Compound  Space group  Case  Functional  Remark  Result
tetragonal CoLaBC  P4/nmm, tetragonal  point defect C$_\text{i}^{0}$, 32-atom simulation cell  PBEsol+DMFT  -  long-time d-shell moment in the paramagnet (maximum over sites) 0.488 μ_B; highest instantaneous on-site magnetic moment of the d electrons 1.498 μ_B
(110) orthorhombic Ga$_{4}$Zn$_{3}$Mg$_{2}$ surface  Fmmm, orthorhombic  6.6 Å thick film  GGA-PBEsol  -  calculated band gap E$_{g}$ 0.0 eV
triclinic ScY$_{5}$AsS$_{5}$  P1, triclinic  -  PET-MAD-S 1.6 (machine-learned potential)  -  Hill shear modulus 45.19 GPa; modulus of elasticity (Hill average) 116.0 GPa; highest Γ-point phonon frequency of the simulation cell 285.8 cm⁻¹; excess enthalpy over a mechanical mixture of C2/m Sc$_{6}$AsS$_{5}$ and C2/m Y$_{6}$AsS$_{5}$ 9.993 meV atom⁻¹; Poisson's ratio (Hill) 0.283; polycrystalline longitudinal sound velocity 5.612 km/s
tetragonal Ag$_{3}$Pd$_{12}$Ge  P4/mmm, tetragonal  point defect Ge$_\text{Ag}^{0}$ (site 2 of 2), 32-atom simulation cell  TM  -  density of states within about 0.4 eV of the Fermi energy 0.813 states/eV per atom
monoclinic NiRh$_{2}$YB  P2/m, monoclinic  -  GGA-PBEsol  -  density of states within about 0.4 eV of the Fermi energy 0.152 states/eV per atom
monoclinic SnGe$_{2}$SiO$_{8}$  P2/m, monoclinic  -  vdW-DF3-opt1  -  effective mass of electrons 0.25 m_e
Ba2SeTe  Pmmn  (001) surface, 9.6 Å film  HSE  -  ionization energy 4.5 eV
rhombohedral TaZr$_{3}$Ca$_{4}$N$_{8}$  R$\bar{3}$m, rhombohedral  point defect P$_\text{N}$ (next to 3 Ca and 3 Zr), sublattice concentration 1/16  r²SCAN+D3(BJ)  -  density of states within about 0.4 eV of the Fermi energy 0.137 states/eV per atom
monoclinic Ge$_{7}$Si  Pm, monoclinic  point defect V$_\text{Ge}^{0}$ (site 12 of 14), Ge-rich environment, 64 atoms per supercell  TPSS  doubtful: it includes the strain energy of another functional's geometry  formation energy E$_{f}$ 1.5 eV
rhombohedral GaTi$_{3}$C  R$\bar{3}$m, rhombohedral  point defect Pb$_\text{Ga}$, sublattice concentration 1/7  r²SCAN+SOC  doubtful: it includes the strain energy of another functional's geometry  substitutional energy 0.8 eV
(100) tetragonal Al$_{3}$ZnBa surface  I$\bar{4}$m2, tetragonal  8.9 Å thick film  GGA-PBEsol  -  calculated band gap E$_{g}$ 0.0 eV
monoclinic Tl$_{2}$TeCl$_{2}$Br$_{4}$  C2/m, monoclinic  point defect Pb$_\text{Tl}$, sublattice concentration 1/8  r²SCAN  -  substitutional energy 1.1 eV
MgSc2In  Fm-3m  Ca substituting for Mg, 1 in 8  SG4  doubtful: it includes the strain energy of another functional's geometry  substitutional energy 1.0 eV
SrAgGe3  I4mm  -  GGA-PBEsol  -  density of states within about 0.2 eV of the Fermi energy 0.260 states/eV per atom
MgAgAs-type PtTiGe  -  point defect Lu$_\text{Pt}$, sublattice concentration 1/8  WC  -  calculated energy gap between occupied and unoccupied states 0.028 eV
tetragonal VNbTi$_{4}$Si$_{4}$  P4/m, tetragonal  -  mBEEF  -  calculated band gap E$_{g}$ 0.0 eV
tetragonal Ti$_{5}$Se$_{4}$  I4/m, tetragonal  point defect Ni$_\text{Ti}$ (12-fold site), sublattice concentration 1/15  r²SCAN  -  substitutional energy 0.9 eV
tetragonal La$_{2}$Mg$_{2}$Sb$_{2}$N  I4/mmm, tetragonal  -  PET-OMAD-S (machine-learned potential)  -  frequency of the lowest Γ-point optical mode (negative values denote imaginary frequencies) 62.84 cm⁻¹
(001) scheelite-type potassium pertechnetate surface  -  6.3 Å thick film  r²SCAN  -  specific surface energy 0.2 J/m^2
orthorhombic Zn$_{13}$Au$_{3}$  Amm2, orthorhombic  point defect Au$_\text{Zn}^{0}$ (site 4 of 7), Au-rich environment, 32 atoms per supercell  GGA-PBEsol  -  formation energy E$_{f}$ -0.6 eV
trigonal Ti$_{4}$ZrHfN$_{6}$  P3m1, trigonal  point defect V$_\text{N}^{0}$ (site 5 of 6), 48-atom cell, μ$_{i}$ = μ$_{i}$(pure element)  HSE  doubtful: it includes the strain energy of another functional's geometry  formation energy E$_{f}$ 2.6 eV
ZrNbN  P4/nmm  (110) surface, 9.3 Å film  HSE  -  calculated band gap E$_{g}$ 0.0 eV
(110) tetragonal Zn$_{5}$La$_{4}$Ca surface  P4/mmm, tetragonal  5.2 Å thick film  PET-MAD-S 1.6 (machine-learned potential)  -  specific surface energy 0.8 J/m^2
orthorhombic AlCu$_{3}$Ca$_{4}$  Pmm2, orthorhombic  point defect Ag$_\text{Cu}$ (site 1 of 3), sublattice concentration 1/12  r²SCAN+SOC  doubtful: it includes the strain energy of another functional's geometry  substitutional energy -0.4 eV